crystal & space group & system & method & result \\
\hline
ZnRh3 & Pm-3m & - & LDA (VWN) & density of states within about 0.2 eV of the Fermi level 1.160 states/eV per atom; mean Fermi velocity 3.271 10⁵ m/s \\
AgIrHfSc & F-43m & - & BLYP+SOC & density of states within about 0.2 eV of the Fermi level 0.810 states/eV per atom; mean Fermi velocity 3.314 10⁵ m/s \\
Ga2NiZr6 & P-62m & at 6 GPa & OFR2 & density of states within about 0.2 eV of the Fermi level 1.058 states/eV per atom \\
LiRbO6 & C2/m & - & GGA-PBEsol & density of states within about 0.2 eV of the Fermi level 1.346 states/eV per atom \\
Pt2Mo2Ti3Hf & I4mm & - & HSE06 & density of states within about 0.2 eV of the Fermi level 0.502 states/eV per atom \\
SrMgZn5 & I-4m2 & on the lattice of SrMgAu5 & LDA & density of states within about 0.2 eV of the Fermi level 0.356 states/eV per atom \\
Mn2MoSi & Fm-3m & - & HSE06 & density of states within about 0.2 eV of the Fermi level 0.184 states/eV per atom; mean Fermi velocity 2.231 10⁵ m/s \\
VTi2C3 & P-3m1 & - & GGA-PBEsol & density of states within about 0.2 eV of the Fermi level 0.334 states/eV per atom; shear modulus (Hill average) 209.9 GPa; Young's modulus (Hill average) 506.6 GPa; elastic constant C11 561.5 GPa; elastic constant C12 141.3 GPa; elastic constant C13 160.1 GPa \\